Calculated properties

compound; theory; remark; result
single molybdenum adatom on Cu(111) whose surface layer is a quarter Pd; r2SCAN+rVV10; the added element's arrangement is assumed; "closest Cu separation at the energetically most favourable adsorption site 2.54 Å; vertical adatom height in the most favourable adsorption site, referenced to the clean surface's outermost atom 1.96 Å; Bader partial charge at the energetically preferred site 0.46 e; adatom local spin magnetic moment, magnitude, by Hirshfeld analysis at the energetically most favorable site 4.23 μB"
single Co adatom on a 1-ML pseudomorphic Cu overlayer on Ru(0001); r2SCAN+rVV10; the added element's arrangement is assumed; "nearest-neighbor Cu distance at the saddle point of the minimum-barrier hop 2.30 Å; transition-state height above the clean surface's topmost atom, for the lowest-barrier hop 1.67 Å; atoms-in-molecules (AIM) charge at the saddle point of the minimum-barrier hop 0.13 e; magnitude of the Hirshfeld atomic spin population N↑ − N↓ of the adatom at the easiest hop's saddle point 2.16 μB"